Computed values

one O guest atom on free-standing monolayer 1H-WSe₂ with a top-and-bottom pair of V_Se (closest possible) by rev-vdW-DF2 on r²SCAN+rVV10 geometries (remark: r2SCAN+rVV10 missed the one such barrier measured; bonds of the sheet break open; partly strain, at r2SCAN+rVV10's lattice constant) → energy relative to the free atom (at the transition state for passing through) -5.51 eV, energy relative to ½ O2 (at the transition state for passing through) -2.45 eV, energy relative to an adatom on the pristine sheet (at the transition state for passing through) -2.79 eV
free-standing rutile (P42/mnm) TiO₂(110) slab with 6 cation layers, 2×1 in-plane supercell, bare slab, 1 Ta replacing Ti plus 1 N replacing O in a 38 Å² cell, dopants in the film's middle layers by r²SCAN+rVV10 (remark: not checked against measurements) → mean effective coordination number of Ta 5.9, mean bond length of Ta 1.984 Å, mean Bader charge of Ta 2.90 e, mean number of cations bound to N 3, mean bond length of N 1.930 Å, mean Bader charge of N -1.40 e
amorphous Ga-Zn-O with Ga:Zn = 5:1, Ga atom (with a share of the trapped electrons; neighbours O at 1.89, 1.94 and 2.00 Å; nearest metal Ga at 2.41 Å; 2.54 Å from the defect) at interstitial H (charge -1; as a hydroxyl; nearest metals Zn at 2.5 Å, Ga at 2.5 Å, Ga at 2.6 Å, Ga at 2.6 Å and Ga at 2.8 Å) by HSE06 on r²SCAN geometries (remark: such values missed their lab check; a learned potential made the glass; metals trap two of the electrons) → quadrupole coupling C_Q of ⁷¹Ga -30.6 MHz, field-gradient asymmetry η 0.40
Si₂H₆ adsorbed on Si-terminated tetragonal MoSi₂(112) precovered with 2.4 (CH₃)₃CN per nm², supercell area of 1.65 nm² by RPBE//rev-vdW-DF2 (remark: the same calculation in rev-vdW-DF2 missed its lab check on clean surfaces) → adsorption energy (negative if bound) 0.22 eV